Calculated properties

| formula | space group | method | result |
|---|---|---|---|
| As2Cl9Rb3 | P-3m1 | HSE | computed least direct gap 3.06 eV; computed band gap with spin-orbit coupling 3.04 eV |
| Cl5IRb6 | C2/m | HSE | computed least direct gap 5.46 eV; computed band gap with spin-orbit coupling 5.21 eV; computed least direct gap with spin-orbit coupling 5.21 eV |